- SrCu$_{2}$Se$_{2}$ (I4/mmm, no. 139): DFT-r2SCAN lowest optical phonon frequency at Γ (imaginary shown as negative) 71.44 cm^-1